DFT results

HfO2 (amorphous, bare surface), reaction RuCp2 → Ru(C5H5)* + C5H5* (RuCp2 = bis(cyclopentadienyl)ruthenium), A = 1.19 nm² per cell by optB88-vdW//r2SCAN+rVV10 (remark: not checked against measurements; one patch of a glass that a learned potential made) => reaction energy (from the separated reactants to the adsorbed products) -0.78 eV
non-crystalline SiO2 with 4.1 surface OH groups per square nanometer, reaction [C8H17O3P]H* + Hf(NMe2)4 → [C8H17O3P]Hf(NMe2)3* + HNMe2 (Hf(NMe2)4 = tetrakis(dimethylamido)hafnium) at a full inhibitor layer of octylphosphonic acid (bound by OctPO3H2 + OH* → PC8H18O3* + H2O; 4.1 per nm²), A = 1.45 nm² per cell by optB88-vdW//r2SCAN+rVV10 (remark: not checked against measurements; a product has no bond to the surface, and might desorb; one patch of a glass that a learned potential made; the slab has a lower form) => reaction energy (from the separated reactants to the adsorbed products) 0.72 eV
TiN(111), with a full layer of O in the places of the next N, and H on one O in three, reaction O-H* + HfCl4 → O-HfCl3* + HCl at a full inhibitor layer of 3-hexyne (bound by hexyne + H* → C6H11*; 3.1 per nm²), less one molecule per cell,, 1.62 nm² cell by r2SCAN+rVV10 (remark: not checked against measurements) => reaction energy (from the separated reactants to the adsorbed products) -0.85 eV, reaction energy (from the separated reactants to the separated products) -0.43 eV
clean Cu(111) surface, reaction Cu(dmap)2 → Cu(dmap)* + dmap* (Cu(dmap)2 = bis(1-dimethylamino-2-propoxo)copper), A = 1.48 nm² per cell by optB88-vdW//r2SCAN+rVV10 (remark: not checked against measurements) => reaction energy (from the separated reactants to the adsorbed products, with the surface annealed) -2.79 eV